ZnTa2O6 in Pbcn; HSE06 (remark: without LO-TO splitting); highest-frequency Γ mode without LO–TO splitting: 907 cm-1
Tm2Hf2O7 in P1; HSE06 (remark: without LO-TO splitting); highest-frequency Γ mode without LO–TO splitting: 773 cm-1